Computed values

Task: estimate the HSE result for Cd5Pb3S7Te (Cm).
Answer: onset of strong absorption (10 per μm) 2.975 eV, reflectance at 589 nm 20.77 %, refractive index at 589 nm 2.675, extinction coefficient at 589 nm 0.000, refractive index at 193 nm 1.929 and extinction coefficient at 193 nm 1.813